Simulation summary

With r2SCAN ΔSCF on r2SCAN+rVV10 geometries, we obtain for a C atom (in a molecule with no bond to the surface; bonded to 3 H and Si; one of 6 alike) of intact adsorbed SiMe3(NHSiMe3) on bare Ir(111) (coverage 0.98 per nm²) (remark: not checked against measurements; at best metastable, as a reacted form is lower) an initial-state part of the C 1s shift (relative to C bonded to 3 H and Si in gaseous SiMe3(NHSiMe3), after adding the adsorbate-free surface's work function) of 0.77 eV.

With r2SCAN ΔSCF on r2SCAN+rVV10 geometries, we obtain for a C atom (in C5H14OSbSiTe; bonded to 3 H and Si; one of 3 alike) of the adsorbed product of the step O-Sb(OEt)2* + Te(SiMe3)2 → O-Sb(OEt)(Te(SiMe3))* + SiMe3(OEt) (earlier: Sb(OEt)3 binds at O-H and loses OEt as EtOH) on silanol-terminated SiO₂ (α-cristobalite, (101) face) with 4.9 single ≡Si–OH sites per nm² (adsorbed at an areal density of 0.61/nm²) (remark: not checked against measurements; the product may have lower forms) an initial-state part of the C 1s shift (relative to C bonded to 3 H and Si in gaseous Te(SiMe3)2) of 0.49 eV.

With r2SCAN ΔSCF on r2SCAN+rVV10 geometries, we obtain for a C atom (bonded to H, N and 2 C; one of 2 alike) of intact adsorbed (di-sec-butylamino)silane on clean Cu(111) (adsorbed at an areal density of 1.14/nm²) (remark: not checked against measurements) an initial-state part of the C 1s shift (relative to C bonded to H, N and 2 C in gaseous SiH3(NsBu2), after adding the adsorbate-free surface's work function) of 1.18 eV.